Rh1 Ru3 Zr4 in Amm2 by r2SCAN => N(E) within ~0.4 eV of E$_{F}$ 0.555 states/eV per atom
Cu1 Ni1 Sb2 Sr2 in P-6m2 by PBEsol (remark: doubtful) => N(E) within ~0.4 eV of E$_{F}$ 0.434 states/eV per atom
Ru5 V3 in Pbam, $\mathrm{Mo_{V}}$ center (8-fold site), 1 out of 12 by HISS => N(E) within ~0.4 eV of E$_{F}$ 0.263 states/eV per atom
Ca3 Ga3 Ge2 Pd1 in P31m, $\mathrm{Ge_{Pd}}^{0}$ center, 54 atoms per supercell by r2SCAN => N(E) within ~0.4 eV of E$_{F}$ 0.240 states/eV per atom
bcc W, $\mathrm{Pt_{W}}$ center, 1 out of 32 by PBEsol => N(E) within ~0.4 eV of E$_{F}$ 0.541 states/eV per atom
perovskite LiNiH$_{3}$, $\mathrm{N_{H}}$ center, 1 out of 24 by PBEsol+SOC => N(E) within ~0.4 eV of E$_{F}$ 0.181 states/eV per atom, net μ$_{spin}$ per cell 1.661 Bohr magnetons, largest local magnetic moment (spin contribution) 0.551 Bohr magnetons, maximum absolute m$_{orb}$ over all atomic sites 0.014 Bohr magnetons
SrCu2O3 in Cmmm, Li substituting for Cu, 1 in 12 by HSE06 => N(E) within ~0.4 eV of E$_{F}$ 0.199 states/eV per atom
Cr12 Pd1 Rh3 in Fm-3 by r2SCAN => N(E) within ~0.4 eV of E$_{F}$ 1.323 states/eV per atom, mixing enthalpy with respect to Pm-3n Cr$_{3}$Rh and Pm-3n Cr$_{3}$Pd -1.853 meV atom⁻¹